RPBE-D3//r2SCAN+rVV10 predicts that SiH2I2 adsorbate on a dried a-SiO2 slab with strained, exposed Si and 1.4 free OH groups/nm² (associative (non-dissociative) adsorption at 0.69 nm⁻²) (remark: the same calculation in r2SCAN+rVV10 missed its lab check; one small patch, and a learned potential made the glass; the surface is metastable, as it has a lower form; at best metastable, as a reacted form is lower in r2SCAN+rVV10) has an adsorption energy, defined as E(adsorbate/surface) − E(surface) − E(free adsorbate) of -0.63 eV.